Calculated properties

Compound	Case	Functional	Remark	Energy of mixing from WSe2 and WS2 as such sheets [meV/atom]
W$_{3}$SeS$_{5}$	nanosheet	DFT-LDA	doubtful: the cell and its end members may not have kept one structure	-0.140
WSeS	nanosheet	GGA-PBEsol	doubtful: the cell and its end members may not have kept one structure	-1.278